First-principles data

## trigonal GeSi$_2$ (No. 156), neutral missing Ge atom (next to 4 Ge), Ge-rich environment, 48 atoms per supercell
PBEsol results
remark: doubtful
formation energy E$_f$: 2.09 eV

## Mg4AsBr3Cl2 (P-62m)
SCAN results
effective mass of electrons: 0.29 m0

## tetragonal Hf$_2$ZrCN$_2$ (No. 107)
SevenNet-0 (machine-learned potential) results
average volume per atom: 12.2 Å3/atom

## orthorhombic NaC (No. 71)
r2SCAN results
relative permittivity ε$_r$ (electronic contribution, averaged over directions): 2.523
long-wavelength index of refraction (isotropic average): 1.588

## monoclinic Ga$_3$Sn (No. 8), (010) surface plane, 10.5 Å thick film
PBE+D3(BJ) results
remark: doubtful: it includes the strain energy of another functional's geometry
γ$_{surf}$: 0.50 J/m2

## white tin (Sn), (110) surface plane, 4.1 Å thick film
RPBE results
remark: doubtful: the k-mesh, or the interpolation on it, may be too coarse
electronic DOS in a window of about ±0.2 eV centered on the Fermi energy: 0.665 states/eV per atom

## tetragonal ordered PbS$_{0.5}$Se$_{0.5}$ (No. 129), (100) surface plane, 8.6 Å thick film
PET-OMat-S (machine-learned potential) results
γ$_{surf}$: 0.22 J/m2

## rhombohedral BiSbSTe$_2$ (No. 160)
PBE+D3(BJ) results
effective mass of electrons: 0.24 m0

## BiSbTe$_3$, neutral Sb on the Te site (next to 4 Bi and 2 Sb) in a sheet, cell size N$_{atoms}$ = 20
SCAN results
remark: doubtful
total spin magnetic moment of the cell: 0.333 μB
maximum local spin moment: 0.034 μB

## orthorhombic Na$_2$S$_3$ (No. 36)
PBEsol results
average volume per atom: 20.5 Å3/atom

## TaZrN, (100) film, about 8 Å thick, with Nb for the outermost Zr
AM05 results
E$_{vac}$ − E$_F$: 3.73 eV

## HfMoP (P-62m), (10-10) surface, 6.0 Å film
PBE results
remark: doubtful
electronic DOS in a window of about ±0.2 eV centered on the Fermi energy: 0.645 states/eV per atom

## orthorhombic PdNiGeSi (No. 26)
PET-OMat-S (machine-learned potential) results
remark: without LO-TO splitting
highest optical phonon frequency at Γ: 346 cm^-1

## C11b MoSi$_2$, (001) surface plane, 3.9 Å thick film
PBE results
electronic DOS in a window of about ±0.2 eV centered on the Fermi energy: 1.259 states/eV per atom

## monoclinic ordered Zr$_{0.5}$Ti$_{0.5}$O$_2$ (No. 13), (001) surface plane, 12.7 Å thick film
r2SCAN results
EA: 3.65 eV

## Zr$_3$Al, slab cut parallel to the (0001) plane, with a thickness of about 10 Å
LDA results
electronic DOS in a window of about ±0.2 eV centered on the Fermi energy: 1.518 states/eV per atom

## triclinic In$_5$AlSb$_6$ (No. 1), Cd at the In position (site 1 of 5), 1 out of 10
MACE-MPA-0 (machine-learned potential) results
substitution energy: 0.09 eV

## cubic Ag$_8$SO$_3$ (No. 216)
PBEsol results
remark: doubtful: the cell and its end members may not have kept one structure
excess enthalpy over a mechanical mixture of Pn$\bar{3}$m Ag$_2$O and Pn$\bar{3}$m Ag$_2$S: 26.69 meV per atom

## RuCoNiAl (F-43m)
PBE results
electronic DOS in a window of about ±0.2 eV centered on the Fermi energy: 0.954 states/eV per atom
avg. Fermi velocity v$_F$: 1.974 10⁵ m/s
spin polarisation near the Fermi level: 21.00 %
maximum local spin moment: 1.027 μB

## SnSi2CGe2 (P3m1), (11-20) surface, 7.6 Å film
PBEsol+D3(BJ) results
ionisation energy: 4.71 eV

## orthorhombic Cs$_2$Pd$_3$Se$_4$ (No. 69)
r2SCAN results
heat of formation: -0.87 eV per atom

## orthorhombic ordered Al$_{0.5}$Ga$_{0.5}$H$_3$ (No. 74), neutral missing H atom (next to 1 Al and 1 Ga), vs. pure elements, 32 atoms/cell
r2SCAN+rVV10 results
remark: doubtful: it includes the strain energy of another functional's geometry
formation energy E$_f$: 1.07 eV

## trigonal MgZn$_3$S$_2$Se$_2$ (No. 156), In at the Zn position (next to 4 Se), 1 out of 12
MACE-MPA-0+D3(BJ) (machine-learned potential) results
substitution energy: 0.44 eV

## monoclinic Zn$_2$GeSiN$_4$ (No. 7), neutral missing Zn atom (site 1 of 2), cell size N$_{atoms}$ = 32
PBE results
average nearest-neighbor outward relaxation at the defect site: 0.162 Å
maximum atomic displacement in the host lattice: 0.189 Å

## monoclinic Au$_3$Cd$_2$ (No. 12)
PBEsol results
average volume per atom: 17.9 Å3/atom

## PdAg$_3$, slab cut parallel to the (100) plane, ~10 Å thick, outermost Pd replaced by Cd
PBE results
E$_{vac}$ − E$_F$: 4.16 eV

## trigonal AgIn (No. 156), (11$\bar{2}$0) surface plane, 8.2 Å thick film
optB88-vdW results
E$_{vac}$ − E$_F$: 4.12 eV

## 4H-Au (P63/mmc), (0001) surface, 4.8 Å film
PBEsol results
average nearest-neighbour interatomic distance: 2.868 Å
film thickness t from the outermost nuclear positions: 2.414 Å
shortest interatomic distance d$_{min}$: 2.868 Å

## monoclinic Ce$_2$Cu$_3$Zn (No. 8)
PBEsol results
electronic DOS in a window of about ±0.2 eV centered on the Fermi energy: 1.394 states/eV per atom

## MgZn3I8 (P-3m1)
LDA results
effective mass of electrons: 0.50 m0

## orthorhombic Na$_3$Pb$_2$ (No. 65)
LDA results
heat of formation: -0.15 eV per atom

## monoclinic GeSn$_2$N$_4$ (No. 6), S at the N position (site 8 of 8), 1 out of 16
LDA results
remark: doubtful: it includes the strain energy of another functional's geometry
substitution energy: 1.25 eV